Simulation summary

Task: estimate the r²SCAN result for ZrNiPd2 (R3m).
Answer: volume 15.0 Å³/atom

Task: estimate the r2SCAN+rVV10 result for cobalt antimony sulfide (CoSbS) (Pca21).
Answer: formation enthalpy -0.38 eV atom⁻¹

Task: estimate the the study of a defect in HSE06 (with r2SCAN+rVV10's lattice and size correction) result for a Be atom occupying an Al lattice site (Be(Al)) in ZnAl6As4Se4 (I-42m).
Answer: HSE06 acceptor ionisation energy of the defect, measured from the top of the valence band 0.30 eV and HSE06 depth of the defect's deepest level from the nearer band edge 0.30 eV

Q: What does HSE06 give for K3Cu3W2S7 (P21)?
A: The computed bandgap is 0.63 eV.

Q: What does r²SCAN give for Zr3TiWMnGe3 (Immm)?
A: The max. atomic moment is 3.54 μ_B, the spontaneous magnetization is 0.01 T, the absolute spin polarisation at the Fermi level is 2 % and the energy advantage of parallel spin alignment over the best alternative arrangement is -92 meV per magnetic atom.

Task: estimate the r²SCAN result for MgCdBe2Te4 (I-4).
Answer: net magnetic moment μ 0.00 Bohr magnetons per atom

Q: What does r²SCAN give for the (100) surface of KLiBaCaH6 (F-43m) (remark: may be polar)?
A: The surface energy is 0.53 J/m^2.

Q: What does r²SCAN give for the (210) surface of Y2Pd (Pnma)?
A: The surface energy is 1.12 J/m^2.

Task: estimate the r²SCAN result for Ti3Se2S2 (C2/m).
Answer: formation enthalpy -1.50 eV atom⁻¹

Task: estimate the r²SCAN result for AlAsS4 (P-42c).
Answer: rigidity modulus 8 GPa and Young's modulus of elasticity 20 GPa

Q: What does r2SCAN+rVV10 give for Cs2CaLu4Te8 (Pmma)?
A: The bulk modulus B0 is 34 GPa.

Task: estimate the r²SCAN result for CuGe2 (Cmcm).
Answer: net magnetic moment μ 0.00 Bohr magnetons per atom

Task: estimate the r²SCAN result for RbHf2N3 (P-3m1).
Answer: ρ 9.28 g/cm3, E_hull (compound itself excluded from the hull) -80 meV per atom and atomization energy per atom 6.19 eV atom⁻¹

Q: What does r²SCAN give for Heusler Ni2MnSb (Fm-3m)?
A: The net magnetic moment μ is 1.08 Bohr magnetons per atom.
Experimentally, it has a saturation moment per atom of 0.88 μB (L21, spontaneous magnetisation at 4.2 or 5 K).

Q: What does r²SCAN give for a (310) slab of Ta4MoC5 (I4/m) (remark: on (310), with the saddle 0.44 eV below the gas)?
A: The Ea(H2O(g) dissociative adsorption, r2SCAN) is 0.00 eV.

Task: estimate the r²SCAN result for Co3MnSe2S6 (R-3).
Answer: computed bandgap 0.00 eV

Task: estimate the r²SCAN result for NaSr3SbO6 (C2/c).
Answer: net magnetic moment μ 0.00 Bohr magnetons per atom

Q: What does r2SCAN+rVV10 give for a neutral O monovacancy (V(O)) in Y2Mn3Te3O18 (P321)?
A: The change in net magnetic moment per vacancy is 0.00 μ_B.

Q: What does r2SCAN+D4 give for a (001) slab of Ta37Se30 (Pm)?
A: The surface energy is 0.20 J/m^2.

Task: estimate the r²SCAN result for Pd16SiBi7 (I4/mmm).
Answer: ρ 12.13 g/cm3, atomization energy per atom 3.84 eV atom⁻¹ and density of states at the Fermi energy 0.39 per eV per atom

Task: estimate the r2SCAN+rVV10 result for a P atom occupying a Cr lattice site (P(Cr)) in zinc chromate (ZnCrO4) (I-4).
Answer: acceptor-related photoluminescence bandwidth (room temperature) 0.62 eV

Task: estimate the r2SCAN+rVV10 result for Zr2SbSe6 (P-31m).
Answer: bulk modulus B0 31 GPa

Q: What does r²SCAN give for Pb2PtSe2 (P1)?
A: The bulk modulus B0 is 44 GPa.

Q: What does r²SCAN give for a (331) slab of MgWRuOs (F-43m)?
A: The surface energy is 2.96 J/m^2.

Task: estimate the r2SCAN+rVV10 result for the (101) surface of TiSb2 (Pnma).
Answer: electron work function 4.33 eV

Q: What does r²SCAN give for YRu6As4 (P-6m2)?
A: The rigidity modulus is 101 GPa and the Young's modulus of elasticity is 263 GPa.

Task: estimate the r2SCAN+rVV10 result for a (110) slab of HgZn3S4 (P-43m).
Answer: molecular adsorption energy of H2O with the functional used -1.07 eV

Q: What does HSE06 give for Sr2SnSe3 (C2/m)?
A: The computed Eg^dir is 2.42 eV and the computed band gap including spin-orbit coupling is 2.37 eV.

Task: estimate the r²SCAN result for TiNbO3(PO4) (Pc).
Answer: net magnetic moment μ 0.00 Bohr magnetons per atom

Q: What does r2SCAN+rVV10 give for a (110) slab of wurtz-stannite Li2CdSnS4?
A: The semilocal IP is 6.21 eV and the E_vac − E_CBM (semilocal DFT) is 3.64 eV.

Task: estimate the vdW-DF-cx result for LiSmSi (Pnma).
Answer: formation enthalpy -0.57 eV atom⁻¹

Task: estimate the HSE06 result for yttrium sulfide fluoride (YSF) (P63/mmc).
Answer: computed bandgap 3.58 eV